DFT results

Within r2SCAN meta-GGA, Li3LaAs2(01-12) (P-3m1) (top layer As, then Li, from the bulk band edges) is found to have an ionization energy of 4.19 eV. Within r2SCAN+rVV10, Sr2MnSb2(101) (Pnma) (top layer 2 Sr, then 2 Mn, 2 Sr, Sb, 2 Sb, 2 Sr, 2 Sb, Sr2Sb2, SrSb2 and MnSb3, from the bulk band edges) is found to have an ionization energy of 2.95 eV.